Relaxed structures from a DFT study of the ligand transfer F* + SiHCl(CH3)2 → Cl* + SiHF(CH3)2, which hands Cl to a top Ga atom (originally bonded to 5 F) on amorphous GaF3

They can include metastable forms and reference structures, such as a clean host or a free molecule. Learned potentials proposed many of the starting structures, and made any amorphous part.

A slab (C2ClF72Ga24H7Si), relaxed in r2SCAN+rVV10 with the first 37 atoms held:
107
Lattice="11.8 0 0 0 11.8 0 0 0 27.5" pbc="T T F"
F 5.499 10.3 6
F 2.721 4.565 6.251
F 8.123 4.655 6.911
F 0.906 1.278 6.956
F 5.497 5.391 7.026
F 10.036 0.454 7.3
F 3.39 7.111 7.346
F 7.75 7.463 7.412
Ga 3.699 5.171 7.524
F 10.577 3.028 7.554
Ga 5.578 10.918 7.602
F 7.37 11.511 7.599
F 5.22 0.968 7.843
Ga 7.06 5.948 7.872
F 0.721 6.88 7.936
F 3.733 10.646 8.023
Ga 11.488 1.407 8.189
F 8.195 2.291 8.338
F 4.308 3.477 8.263
Ga 9.163 3.945 8.331
F 10.085 5.64 8.307
F 1.759 9.291 8.547
Ga 8.721 0.465 8.625
Ga 2.305 7.481 8.839
F 2.752 1.047 8.898
F 10.232 8.165 8.928
F 5.935 9.578 8.884
F 2.911 5.622 9.138
F 5.808 6.727 9.138
F 9.158 10.447 9.086
Ga 2.246 11.035 9.052
F 0.512 11.544 9.05
Ga 4.396 1.905 9.258
F 7.716 4.903 9.253
Ga 11.276 6.661 9.362
F 0.51 2.511 9.515
F 10.194 1.097 9.606
F 3.763 8.145 9.845
F 0.309 5.091 9.882
F 9.93 3.695 10.002
F 4.704 0.172 10.176
F 7.644 0.387 10.168
F 5.965 2.276 10.2
F 1.033 7.484 10.232
Ga 5.644 8.217 10.243
F 7.622 8.206 10.324
Ga 9.27 9.066 10.261
F 3.506 2.803 10.634
F 2.724 10.668 10.813
Ga 11.581 3.594 10.875
F 10.137 6.71 10.923
F 10.879 9.191 11.193
F 8.053 3.06 11.387
F 5.243 9.624 11.4
F 5.946 4.657 11.529
F 1.582 1.136 11.621
Ga 7.053 1.455 11.582
F 1.446 3.815 11.734
F 3.063 5.945 11.773
F 5.478 7.136 11.784
F 8.722 10.055 11.772
F 11.07 2.152 11.929
Ga 4.343 11.222 11.855
F 6.086 0.001 12.29
Ga 2.726 2.577 12.325
F 10.824 4.58 12.276
F 11.188 11.399 12.264
F 8.422 5.582 12.549
F 8.564 0.884 12.591
F 3.856 1.098 12.621
Ga 4.784 5.541 12.654
F 0.284 6.799 12.662
Ga 7.391 4.067 12.836
Ga 10.235 6.265 12.871
Ga 10.251 9.875 12.937
Ga 0.304 1.033 13.017
F 6.283 2.494 12.953
F 3.841 3.861 13.073
F 2.28 8.29 13.071
F 9.654 8.091 13.169
Ga 2.033 6.448 13.253
F 3.551 10.43 13.328
F 1.533 2.29 13.771
F 0.062 9.387 13.818
F 6.191 5.069 13.895
F 8.55 3.12 14.017
F 3.887 6.459 13.979
F 1.337 11.583 14.02
Ga 1.891 9.816 14.09
F 10.791 1.341 14.317
F 9.515 10.902 14.261
Ga 8.903 1.166 14.41
F 1.543 5.261 14.412
F 10.2 5.883 14.581
F 7.376 0.686 15.087
H 11.37 3.954 15.477
F 2.251 9.362 15.709
H 9.322 1.774 16.069
H 8.509 4.854 16.058
H 0.32 2.699 16.498
C 11.398 3.515 16.476
H 7.385 3.729 16.87
C 8.365 4.204 16.923
Si 9.723 2.963 16.984
H 11.741 4.296 17.16
H 8.4 4.819 17.825
Cl 9.758 1.987 18.785

A slab (C2ClF72Ga24H7Si), relaxed in r2SCAN+rVV10 with the first 37 atoms held:
107
Lattice="11.8 0 0 0 11.8 0 0 0 27.5" pbc="T T F"
F 5.499 10.3 6
F 2.721 4.565 6.251
F 8.123 4.655 6.911
F 0.906 1.278 6.956
F 5.497 5.391 7.026
F 10.036 0.454 7.3
F 3.39 7.111 7.346
F 7.75 7.463 7.412
Ga 3.699 5.171 7.524
F 10.577 3.028 7.554
Ga 5.578 10.918 7.602
F 7.37 11.511 7.599
F 5.22 0.968 7.843
Ga 7.06 5.948 7.872
F 0.721 6.88 7.936
F 3.733 10.646 8.023
Ga 11.488 1.407 8.189
F 8.195 2.291 8.338
F 4.308 3.477 8.263
Ga 9.163 3.945 8.331
F 10.085 5.64 8.307
F 1.759 9.291 8.547
Ga 8.721 0.465 8.625
Ga 2.305 7.481 8.839
F 2.752 1.047 8.898
F 10.232 8.165 8.928
F 5.935 9.578 8.884
F 2.911 5.622 9.138
F 5.808 6.727 9.138
F 9.158 10.447 9.086
Ga 2.246 11.035 9.052
F 0.512 11.544 9.05
Ga 4.396 1.905 9.258
F 7.716 4.903 9.253
Ga 11.276 6.661 9.362
F 0.51 2.511 9.515
F 10.194 1.097 9.606
F 3.766 8.146 9.845
F 0.306 5.087 9.879
F 9.934 3.688 10.004
F 4.719 0.182 10.178
F 7.631 0.394 10.163
F 5.963 2.304 10.193
F 1.036 7.484 10.231
Ga 5.649 8.217 10.245
F 7.628 8.214 10.323
Ga 9.28 9.067 10.263
F 3.508 2.803 10.631
F 2.728 10.678 10.814
Ga 11.588 3.59 10.883
F 10.154 6.729 10.924
F 10.907 9.252 11.161
F 8.064 3.041 11.391
F 5.242 9.629 11.399
F 5.984 4.649 11.548
Ga 7.019 1.472 11.558
F 1.587 1.148 11.654
F 1.457 3.817 11.731
F 3.1 5.949 11.782
F 5.507 7.137 11.785
F 8.736 10.068 11.765
Ga 4.339 11.224 11.852
F 11.083 2.168 11.986
F 6.083 0.007 12.295
Ga 2.743 2.594 12.334
F 10.841 4.594 12.272
F 11.189 11.457 12.314
F 8.452 5.573 12.547
F 8.508 0.836 12.587
F 3.874 1.109 12.611
Ga 4.823 5.541 12.668
F 0.318 6.807 12.664
Ga 7.437 4.061 12.861
Ga 10.272 6.275 12.877
Ga 10.282 9.886 12.919
F 6.323 2.48 12.989
Ga 0.341 1.065 13.082
F 3.879 3.859 13.069
F 9.678 8.109 13.098
F 2.319 8.295 13.091
Ga 2.07 6.454 13.264
F 3.559 10.45 13.336
F 1.575 2.315 13.798
F 0.1 9.402 13.767
F 6.231 5.058 13.908
F 8.634 3.079 13.98
F 3.93 6.462 13.987
Ga 1.912 9.821 14.111
F 1.353 11.595 14.065
F 9.509 10.947 14.213
Ga 9.009 1.16 14.316
F 10.836 1.396 14.425
F 1.581 5.241 14.39
F 10.191 5.956 14.59
H 7.665 7.323 14.787
H 7.422 9.085 14.781
C 7.565 8.209 15.418
F 7.976 0.973 15.665
H 10.282 8.646 15.702
F 2.283 9.355 15.721
H 6.671 8.092 16.034
Si 9.062 8.395 16.511
H 9.465 6.051 17.068
Cl 8.805 10.121 17.628
C 9.299 6.958 17.652
H 8.417 6.818 18.281
H 10.16 7.111 18.303

A slab (C2ClF72Ga24H7Si), relaxed in r2SCAN+rVV10 with the first 37 atoms held:
107
Lattice="11.8 0 0 0 11.8 0 0 0 27.5" pbc="T T F"
F 5.499 10.3 6
F 2.721 4.565 6.251
F 8.123 4.655 6.911
F 0.906 1.278 6.956
F 5.497 5.391 7.026
F 10.036 0.454 7.3
F 3.39 7.111 7.346
F 7.75 7.463 7.412
Ga 3.699 5.171 7.524
F 10.577 3.028 7.554
Ga 5.578 10.918 7.602
F 7.37 11.511 7.599
F 5.22 0.968 7.843
Ga 7.06 5.948 7.872
F 0.721 6.88 7.936
F 3.733 10.646 8.023
Ga 11.488 1.407 8.189
F 8.195 2.291 8.338
F 4.308 3.477 8.263
Ga 9.163 3.945 8.331
F 10.085 5.64 8.307
F 1.759 9.291 8.547
Ga 8.721 0.465 8.625
Ga 2.305 7.481 8.839
F 2.752 1.047 8.898
F 10.232 8.165 8.928
F 5.935 9.578 8.884
F 2.911 5.622 9.138
F 5.808 6.727 9.138
F 9.158 10.447 9.086
Ga 2.246 11.035 9.052
F 0.512 11.544 9.05
Ga 4.396 1.905 9.258
F 7.716 4.903 9.253
Ga 11.276 6.661 9.362
F 0.51 2.511 9.515
F 10.194 1.097 9.606
F 3.764 8.143 9.843
F 0.303 5.087 9.87
F 9.917 3.692 10.006
F 4.689 0.163 10.156
F 7.69 0.404 10.202
F 5.975 2.268 10.204
F 1.034 7.485 10.23
Ga 5.647 8.213 10.244
F 7.626 8.218 10.329
Ga 9.28 9.07 10.268
F 3.513 2.808 10.629
F 2.707 10.663 10.818
Ga 11.576 3.595 10.872
F 10.143 6.715 10.936
F 10.893 9.208 11.19
F 5.221 9.61 11.401
F 8.086 3.034 11.471
F 1.57 1.144 11.631
Ga 7.052 1.461 11.598
F 5.991 4.646 11.572
F 1.45 3.824 11.717
F 3.088 5.952 11.784
F 5.497 7.127 11.783
F 8.735 10.067 11.779
Ga 4.321 11.214 11.833
F 11.062 2.152 11.918
F 6.078 11.781 12.222
Ga 2.719 2.585 12.313
F 10.836 4.584 12.274
F 11.176 11.413 12.296
F 3.858 1.097 12.602
F 8.449 5.539 12.627
F 0.322 6.798 12.646
F 8.485 0.846 12.736
Ga 4.807 5.531 12.666
Ga 7.407 4.036 12.929
Ga 10.266 6.264 12.894
Ga 10.267 9.877 12.944
Ga 0.294 1.064 13.044
F 6.242 2.474 12.963
F 3.852 3.85 13.068
F 9.667 8.103 13.159
F 2.299 8.286 13.168
Ga 2.051 6.435 13.267
F 3.56 10.441 13.333
F 1.553 2.31 13.772
F 0.075 9.401 13.846
F 6.183 5.042 13.944
F 3.916 6.448 13.992
F 1.353 11.606 14.014
F 8.446 3.026 14.143
Ga 1.897 9.842 14.123
F 10.804 1.374 14.326
F 9.502 10.882 14.291
F 1.585 5.223 14.405
Ga 8.929 1.092 14.53
F 10.29 5.956 14.606
Cl 6.703 0.072 15.08
H 3.749 1.391 15.121
F 2.314 9.517 15.763
H 6.315 2.784 15.952
C 4.006 1.255 16.171
F 9.039 1.313 16.252
Si 5.82 1.484 16.446
H 3.68 0.26 16.482
H 3.444 1.994 16.749
C 6.412 1.064 18.14
H 7.5 1.087 18.179
H 6.061 0.077 18.445
H 6.021 1.798 18.85

A slab (C2ClF72Ga24H7Si), relaxed in r2SCAN+rVV10 with the first 37 atoms held:
107
Lattice="11.8 0 0 0 11.8 0 0 0 27.5" pbc="T T F"
F 5.499 10.3 6
F 2.721 4.565 6.251
F 8.123 4.655 6.911
F 0.906 1.278 6.956
F 5.497 5.391 7.026
F 10.036 0.454 7.3
F 3.39 7.111 7.346
F 7.75 7.463 7.412
Ga 3.699 5.171 7.524
F 10.577 3.028 7.554
Ga 5.578 10.918 7.602
F 7.37 11.511 7.599
F 5.22 0.968 7.843
Ga 7.06 5.948 7.872
F 0.721 6.88 7.936
F 3.733 10.646 8.023
Ga 11.488 1.407 8.189
F 8.195 2.291 8.338
F 4.308 3.477 8.263
Ga 9.163 3.945 8.331
F 10.085 5.64 8.307
F 1.759 9.291 8.547
Ga 8.721 0.465 8.625
Ga 2.305 7.481 8.839
F 2.752 1.047 8.898
F 10.232 8.165 8.928
F 5.935 9.578 8.884
F 2.911 5.622 9.138
F 5.808 6.727 9.138
F 9.158 10.447 9.086
Ga 2.246 11.035 9.052
F 0.512 11.544 9.05
Ga 4.396 1.905 9.258
F 7.716 4.903 9.253
Ga 11.276 6.661 9.362
F 0.51 2.511 9.515
F 10.194 1.097 9.606
F 3.764 8.153 9.839
F 0.298 5.083 9.892
F 9.92 3.677 9.998
F 4.709 0.157 10.17
F 7.71 0.415 10.235
F 5.955 2.249 10.23
F 1.035 7.481 10.23
Ga 5.644 8.222 10.239
F 7.614 8.197 10.321
Ga 9.266 9.065 10.263
F 3.481 2.792 10.63
F 2.724 10.665 10.812
Ga 11.565 3.578 10.877
F 10.123 6.684 10.884
F 10.875 9.168 11.192
F 8.034 3.073 11.363
F 5.837 4.671 11.444
F 5.263 9.633 11.4
F 1.551 1.116 11.623
Ga 7.071 1.46 11.639
F 8.716 10.065 11.749
F 1.413 3.804 11.754
F 2.986 5.937 11.76
F 5.425 7.142 11.775
Ga 4.343 11.219 11.847
F 11.047 2.142 11.953
F 6.08 0.02 12.321
Ga 2.691 2.553 12.32
F 10.761 4.553 12.262
F 11.154 11.382 12.274
F 8.349 5.663 12.41
F 3.844 1.094 12.611
Ga 4.687 5.559 12.613
F 0.243 6.77 12.625
Ga 7.292 4.183 12.686
F 8.494 1.017 12.844
Ga 10.188 6.246 12.826
Ga 10.241 9.818 12.948
Ga 0.269 0.993 13.03
F 6.276 2.562 12.959
F 2.292 8.276 13.003
F 3.796 3.858 13.059
F 9.603 8.029 13.095
Ga 1.971 6.457 13.259
F 3.554 10.427 13.32
F 0.105 9.299 13.747
F 1.505 2.255 13.772
F 6.129 5.15 13.806
F 8.516 3.437 13.953
F 3.816 6.45 13.973
F 1.315 11.547 14.02
Ga 1.889 9.783 14.054
F 9.553 10.626 14.343
F 10.76 1.3 14.356
F 1.467 5.317 14.46
F 10.127 5.849 14.533
Ga 8.963 1.71 14.551
F 2.281 9.303 15.661
Cl 7.566 0.889 15.884
H 8.254 5.547 15.935
F 9.872 2.877 16.023
H 11.382 5.399 16.456
H 7.23 4.241 16.582
C 8.063 4.912 16.8
Si 9.58 3.973 17.26
C 11.14 4.934 17.413
H 7.76 5.549 17.635
H 0.17 4.294 17.715
H 11.03 5.721 18.163
H 9.34 3.078 18.416

A slab (C2ClF72Ga24H7Si), relaxed in r2SCAN+rVV10 with the first 37 atoms held:
107
Lattice="11.8 0 0 0 11.8 0 0 0 27.5" pbc="T T F"
F 5.499 10.3 6
F 2.721 4.565 6.251
F 8.123 4.655 6.911
F 0.906 1.278 6.956
F 5.497 5.391 7.026
F 10.036 0.454 7.3
F 3.39 7.111 7.346
F 7.75 7.463 7.412
Ga 3.699 5.171 7.524
F 10.577 3.028 7.554
Ga 5.578 10.918 7.602
F 7.37 11.511 7.599
F 5.22 0.968 7.843
Ga 7.06 5.948 7.872
F 0.721 6.88 7.936
F 3.733 10.646 8.023
Ga 11.488 1.407 8.189
F 8.195 2.291 8.338
F 4.308 3.477 8.263
Ga 9.163 3.945 8.331
F 10.085 5.64 8.307
F 1.759 9.291 8.547
Ga 8.721 0.465 8.625
Ga 2.305 7.481 8.839
F 2.752 1.047 8.898
F 10.232 8.165 8.928
F 5.935 9.578 8.884
F 2.911 5.622 9.138
F 5.808 6.727 9.138
F 9.158 10.447 9.086
Ga 2.246 11.035 9.052
F 0.512 11.544 9.05
Ga 4.396 1.905 9.258
F 7.716 4.903 9.253
Ga 11.276 6.661 9.362
F 0.51 2.511 9.515
F 10.194 1.097 9.606
F 3.763 8.145 9.843
F 0.306 5.089 9.882
F 9.925 3.692 10.003
F 4.702 0.168 10.17
F 7.663 0.394 10.184
F 5.969 2.272 10.207
F 1.034 7.484 10.23
Ga 5.644 8.218 10.244
F 7.621 8.206 10.321
Ga 9.269 9.067 10.261
F 3.501 2.793 10.637
F 2.719 10.67 10.815
Ga 11.578 3.59 10.875
F 10.133 6.698 10.918
F 10.88 9.185 11.187
F 8.067 3.058 11.419
F 5.232 9.623 11.403
F 5.951 4.653 11.535
F 1.567 1.129 11.643
Ga 7.059 1.455 11.594
F 1.441 3.814 11.735
F 3.069 5.941 11.761
F 5.482 7.134 11.781
F 8.722 10.059 11.765
Ga 4.336 11.226 11.85
F 11.056 2.153 11.932
F 6.08 0.001 12.283
Ga 2.71 2.57 12.33
F 10.822 4.574 12.278
F 11.186 11.395 12.262
F 3.853 1.101 12.623
F 8.427 5.575 12.576
F 0.297 6.795 12.633
F 8.535 0.891 12.66
Ga 4.78 5.538 12.651
Ga 7.382 4.073 12.851
Ga 10.248 6.266 12.864
Ga 10.254 9.861 12.934
Ga 0.27 1.032 13.035
F 6.276 2.499 12.959
F 2.301 8.303 13.048
F 3.832 3.859 13.068
F 9.646 8.075 13.144
Ga 2.042 6.467 13.234
F 3.54 10.454 13.333
F 1.505 2.291 13.778
F 0.081 9.354 13.787
F 6.179 5.069 13.903
F 3.893 6.467 13.971
F 1.302 11.583 14.046
F 8.519 3.134 14.078
Ga 1.885 9.819 14.08
F 10.728 1.344 14.32
F 9.555 10.835 14.281
F 1.566 5.283 14.403
Ga 8.857 1.226 14.491
F 10.257 5.906 14.579
Cl 7.108 0.486 15.426
H 11.548 4.02 15.436
F 2.256 9.355 15.696
H 8.703 5.036 16.098
F 9.454 1.969 16.337
H 0.542 2.86 16.528
C 11.651 3.704 16.475
H 0.307 4.544 17.007
C 8.706 4.576 17.087
Si 10.019 3.293 17.206
H 7.722 4.151 17.3
H 8.894 5.368 17.817
H 10.119 2.715 18.565
